First-principles data

formula, space group, functional, remark, frequency of the lowest Γ-point optical mode (negative values denote imaginary frequencies) [1/cm]
Pd₅Cu₂Sb, "I4/mmm, No. 139", PBEsol, -, 104.8
Be₄CdSnS₆, "P2/m, No. 10", PBEsol, -, -207.3
NbCrMo2C2N2, P-3m1, MACE-MPA-0 (machine-learned potential), -, 54.93
phosphorus pentaselenide, "C2/m, No. 12", rev-vdW-DF2, -, 47.31
Cs2CaMn2Te4, C2/m, PET-OMat-S (machine-learned potential), not the ground state, 39.03
TiHfCN, P4/mmm, r²SCAN, -, 224.7
NiAgGe₂, "P2₁/m, No. 11", PBEsol, -, 47.64
Pd6Mn5Fe, C2/m, MACE-MPA-0 (machine-learned potential), not the ground state, 66.66